Calculated properties

CaIrSi3 [I4mm], r2SCAN structure | HSE06 + Boltzmann transport with a constant mean free path (remark: the same calculation in r2SCAN missed its lab check) | apparent carrier density from the size of the mean Hall coefficient at 295 K 2.60 ×10²² cm⁻³ | Hall mobility at 295 K per nm of mean free path 1.50 cm²/(V s)
amorphous Ga-Zn-O with Ga:Zn = 2:1, Ga atom (neighbours O at 1.83, 1.84, 1.86 and 1.88 Å; nearest metal Zn at 3.03 Å; 4.47 Å from the defect) at an O vacancy (charge +1; the missing O was bonded to 2 Ga and 1 Zn; nearest metals Ga at 1.6 Å, Zn at 2.0 Å, Ga at 2.5 Å, Zn at 2.9 Å and Ga at 3.1 Å) | r²SCAN (remark: not checked against measurements; a learned potential made the glass; this method's Ga and In couplings were 30 to 70% too small in two measured radicals; the isotropic part lacks core polarization; this form is never the stable one in HSE06) | isotropic ⁶⁹Ga hyperfine coupling 95.0 MHz | principal ⁶⁹Ga hyperfine value (smallest in size) 92.0 MHz | principal ⁶⁹Ga hyperfine value (middle in size) 92.0 MHz | principal ⁶⁹Ga hyperfine value (largest in size) 101 MHz
monoclinic HfO2 [P21/c], Si on Hf's site next to a vacancy of O, charge +2, at a 3-fold site of O and a 4-fold site of O, C1 symmetry, atom: the defect's Si, with 4 O as neighbours | r²SCAN | single-atom (Einstein) wavenumber (stiffest axis, with all other atoms held) 596 cm-1 | single-atom (Einstein) wavenumber (middle axis, with all other atoms held) 577 cm-1 | single-atom (Einstein) wavenumber (softest axis, with all other atoms held) 543 cm-1
gas-phase dissociation SnMe3(Me-amd) → SnMe2(Me-amd) + CH3, Me-amd: N,N'-dimethylacetamidinato | r2SCAN-D4//ωB97X-D3(BJ) (remark: not checked against measurements) | bond dissociation energy at 0 K 2.56 eV
pristine rhodium (111) substrate, C atom (bonded to O and 2 C, and to Rh of the surface; C-O 1.40 Å, C-C 1.44 to 1.50 Å, C-surface Rh 2.12 Å) of intact adsorbed acetylacetone (enol), coverage 1.01 per nm² | PBEsol ΔSCF on r2SCAN+rVV10 geometries (remark: its lab check passed, but had no case like this) | core-level C 1s binding energy (from the Fermi level, calibrated to one measured line) 285.81 eV
bare (110) face of RuAl, Co atom (in C10H9Co2O4; bonded to 4 C and Co, and to 2 Al and Ru of the surface) of reacted dicobalt hexacarbonyl tert-butylacetylene (split into C10H9Co2O4 (on Al and Ru), 2 × CO (on Ru) and H (on Ru)), coverage 1.00 per nm² | RPBE ΔSCF on r2SCAN+rVV10 geometries (remark: its lab check passed, but had no case like this; its calibration, in a metal, may not carry over; other products may be lower; less sure for a transition metal in a compound) | core-level Co 2p3/2 binding energy (from the Fermi level, calibrated to one measured line) 779.47 eV
diamond cubic Si [#227], defect pair of a carbon substitutional and interstitial chlorine (C_Si–Cl_i), charge +1, atom: C with 4 Si at 1.93 to 2.03 Å, part of the defect | r2SCAN ΔSCF (remark: such values missed their lab check; one k-point can split like atoms by about 0.3 eV) | core-level C 1s binding-energy shift (relative to C on Si's site at charge 0) 0.28 eV | initial-state part of the C 1s shift (relative to C on Si's site at charge 0) 0.23 eV | final-state (screening) part of the C 1s shift (relative to C on Si's site at charge 0) 0.05 eV
Cu at the Σ11 (113)[1-10] symmetric tilt grain boundary in fcc Al, substituting on the most compressed Al site, one solute atom per 0.93 nm² | r²SCAN (remark: this method missed its lab check) | segregation energy from a substitutional site in bulk Al (negative if bound) 0.05 eV
Mo(110)-(2×1) with 0.5 ML of O in threefold hollow sites, surface O atom (bonded to 3 Mo, and to Ti of the adsorbate; 0.1 Å above the adsorbate-free surface's top heavy atom) beside reacted TiCl4 (split into Cl2Ti (on Mo and O) and 2 × Cl (on Mo)), coverage 0.89 per nm² | RPBE ΔSCF on r2SCAN+rVV10 geometries (remark: its lab check passed, but had no case like this; other products may be lower) | core-level O 1s binding energy (from the Fermi level, calibrated to one measured line) 531.03 eV
gas-phase dissociative electron capture by [InF3(py)] producing [InF3]⁻ and neutral pyridine, py: pyridine | ωB97M-V//ωB97X-D3(BJ) (remark: not checked against measurements) | thermochemical threshold energy at 0 K -0.88 eV
gaseous Fe(CO)2(NO), name: dicarbonyl(nitrosyl)iron | ωB97M-V without VV10//ωB97X-D3(BJ) (remark: spin-contaminated) | dipole moment 2.37 D
4H-SiC, interstitial silver (Ag_i), in the lowest form on its migration path | HSE (remark: a rival form or path lies close; not checked against measurements) | lowest principal value of the elastic dipole (positive if it expands the crystal) (charge +1, Fermi level at the valence band top) 21.9 eV | middle principal value of the elastic dipole (positive if it expands the crystal) (charge +1, Fermi level at the valence band top) 29.1 eV | highest principal value of the elastic dipole (positive if it expands the crystal) (charge +1, Fermi level at the valence band top) 29.1 eV
gas-phase reaction Ti(OMe)3(OEt) → TiH(OMe)3 + MeCHO | PBE0-D3(BJ) (remark: not checked against measurements) | reaction enthalpy at 298 K 216.3 kJ/mol | reaction entropy at 298 K and 1 bar 165 J/(mol K)
dried amorphous SiO2, with strained, exposed Si and 1.4 free OH per nm², Ga atom (in C4H10Ga; bonded to 2 C, and to O of the surface) of reacted GaEt3 (split into C4H10Ga (on O) and C2H5 (on Si)), coverage 0.69 per nm² | r2SCAN on r2SCAN+rVV10 geometries (remark: one small patch, and a learned potential made the glass; the surface is metastable, as it has a lower form; other products may be lower) | Bader charge of Ga (ground state) 1.41 e | Bader charge of Ga (with the core hole, counting its charge) 1.69 e | adsorbate's gain of Bader electrons with the core hole (which overstates the charge transfer) 0.19
reaction chain-C6* → CCCC* + C2* on Si-terminated MnP-type RhSi(011) (axes b < a < c), chain-C6: a chain of bare carbon atoms | rev-vdW-DF2 (remark: not checked against measurements) | reaction energy (each species adsorbed separately) 0.61 eV
additional copper atom in the amorphous In2O3 matrix, charge +2, mean over cells | r²SCAN (remark: not checked against measurements; a learned potential made the glass) | barrier to migrate 10 Å from its lowest site 2.07 eV
H2O2-induced oxidation in water of the Ge–Si linkage in a Ge(GeH3)2(OH)–SiH3 cluster representing SiGe, 3 further explicit waters, etchant at 1 mol/L, multistep oxidation | PBE0-D3(BJ)/SMD//B3LYP-D4 (remark: this method missed its lab check; the change with temperature is unreliable; ωB97M-V's barriers for Ge and SiGe are far above those from measured etch rates) | log10 of the Eyring rate per bond in s⁻¹ (80 °C, 1 mol/L of etchant) -1.5
wurtzite ZnO alloyed with Cd at 8.33% of the cation sites, stress-free, one quasi-random Zn44Cd4O48 cell | r2SCAN+rVV10 (remark: not checked against measurements) | longitudinal sound speed along c at open circuit 6.25 km/s
InSb [#216], He in an interstitial site at the intrinsic (111) stacking fault, charge 0 | PBEsol on rescaled r2SCAN geometries (VASP) (remark: not checked against measurements) | segregation energy (on the lowest site in the fault, negative if bound) -0.101 eV
the Σ9 (7 7 10)/(-1 -1 14)[1-10] asymmetric tilt grain boundary in bcc Ta | r²SCAN (remark: not checked against measurements; the work of separation may be too high; may not be converged; may depend on the cell's size) | work of separation 4.50 J/m²
reaction IrO(Cp)* → Ir(Cp)* + O* on Ir(211) | optB88-vdW//rev-vdW-DF2 (remark: this method puts whole depositions too far uphill) | reaction energy (each species adsorbed separately) -0.91 eV
a single Rh adatom on bare β-Si3N4(0001) | r2SCAN+rVV10 (remark: the surface is metastable, as it has a lower form) | distance to the nearest N atom (at the easiest hop's saddle) 2.17 Å | height above the clean surface's outermost atom (at the easiest hop's saddle) 0.58 Å | Bader charge (at the easiest hop's saddle) 0.52 e | magnitude of its Hirshfeld spin moment (at the easiest hop's saddle) 1.61 μB
reaction MoBr4* + SiCl3* → MoBr3* + SiBrCl3* on Mo/Si-terminated tetragonal MoSi2(110) | rev-vdW-DF2 (remark: this method missed its lab check; close to its periodic image, so may depend on the cell's size; a much lower path may exist) | activation barrier from the separately adsorbed reactants 1.45 eV
InGaZnO4 (amorphous, low density, 4.75 g/cm³), In atom (bonded to 5 O; 3.85 Å from the defect) at interstitial H (charge -1; as H on metal; nearest metals Ga at 1.7 Å, Zn at 1.7 Å, Zn at 3.4 Å, In at 3.6 Å and Zn at 3.6 Å) | HSE06 on r2SCAN geometries (remark: such values missed their lab check, which had only other elements; a learned potential made the glass; usually not the lowest form at this charge) | quadrupole coupling C_Q of ¹¹⁵In 182 MHz
amorphous indium gallium zinc oxide with an atomic ratio of In:Ga:Zn = 1:4:1, O atom (neighbours Ga at 1.79 Å (which has 4 O), Zn at 2.02 Å (4 O), In at 2.14 Å (5 O); H at 2.22 Å; 2.22 Å from the defect) at interstitial H (charge -1; as H on metal; nearest metals Ga at 1.5 Å, Zn at 1.7 Å, Ga at 2.9 Å, Ga at 3.3 Å and Ga at 3.4 Å) | HSE06 ΔSCF on r2SCAN geometries (remark: not checked against measurements; a learned potential made the glass; usually not the lowest form at this charge; without the cell's charged background, about 0.2 eV higher per unit of positive charge) | core-level O 1s binding-energy shift (relative to its element's mean in the defect-free film) -0.85 eV
amorphous indium gallium zinc oxide with an atomic ratio of In:Ga:Zn = 1:1:4, Zn atom (bonded to 4 O; 3.62 Å from the defect) at interstitial H (charge -1; as H on metal; nearest metals Zn at 1.7 Å, In at 2.0 Å, Zn at 2.4 Å, Zn at 3.1 Å and Ga at 3.3 Å) | r²SCAN (remark: not checked against measurements; a learned potential made the glass; usually not the lowest form at this charge; without the cell's charged background, about 0.2 eV higher per unit of positive charge; with the core hole its sign may differ) | initial-state Zn 1s binding-energy shift (relative to its element's mean in the defect-free film) 0.33 eV | initial-state Zn 1s binding-energy shift (relative to the same atom without the defect) 0.14 eV
C2H6* dissociation to C2H5* + H* on the CoSi2(110) surface exposing both Co and Si | harmonic transition-state theory on optB88-vdW//rev-vdW-DF2 (remark: the same calculation in rev-vdW-DF2 missed its lab check on barriers) | log10 of the forward rate constant in s⁻¹ (200 °C) 1.9 | log10 of the forward rate constant in s⁻¹ (300 °C) 3.5 | log10 of the forward rate constant in s⁻¹ (400 °C) 4.7 | log10 of the backward rate constant in s⁻¹ (300 °C, per site at unit coverages) 5.2 | log10 of the reaction probability per collision from the gas (300 °C) -8.0
OH-terminated a-MoO3 (4.1 OH/nm²) as a model for molybdenum native oxide, ethanol adsorbed, 1.46 nm² cell | transition-state theory on ωB97M-V//r2SCAN+rVV10 (remark: not checked against measurements; one patch of a glass that a learned potential made) | Arrhenius activation energy of molecular desorption (250 °C) 0.91 eV | log10 of the rate constant of molecular desorption in s⁻¹ (150 °C) 6.2 | log10 of the rate constant of molecular desorption in s⁻¹ (250 °C) 8.3 | log10 of the rate constant of molecular desorption in s⁻¹ (350 °C) 9.7 | log10 of the rate constant of molecular desorption in s⁻¹ (450 °C) 10.7
gas-phase dissociative electron attachment e⁻ + RhCp(CO)(PH3) → Rh(CO)(PH3) + Cp⁻ | PBE0-D3(BJ)//ωB97X-D3(BJ) (remark: not checked against measurements) | thermochemical threshold energy at 0 K 1.79 eV
monoclinic (P21/c) HfO2 with Pb on 6.25% of the cation sites and compensating vacancies on 3.12% of the O sites, stress-free, one quasi-random Hf30Pb2O62 cell | HSE06 on r2SCAN+rVV10 geometries (remark: not checked against measurements) | theoretical band gap (counting any defect levels) 4.14 eV
wurtzite GaN [#186], yttrium incorporated on the gallium sublattice (Y_Ga), in its lowest form at each charge | HSE (remark: not checked against measurements) | change in formation energy at a hydrostatic volume change of -1.5% (charge 0) 212 meV | change in formation energy at a hydrostatic volume change of +1.5% (charge 0) -206 meV | change in formation energy at -2% biaxial strain in the (001) plane (charge 0) 491 meV | change in formation energy at +2% biaxial strain in the (001) plane (charge 0) -516 meV | change in formation energy at -1% strain under uniaxial stress along [100] (charge 0) 85 meV | change in formation energy at +1% strain under uniaxial stress along [100] (charge 0) -90 meV
Cl2 adsorbed on the clean anatase TiO2(101) surface, coverage 0.86 per nm², intact | RPBE-D3//r2SCAN+rVV10 (remark: not checked against measurements) | adsorption energy (negative if bound) -0.31 eV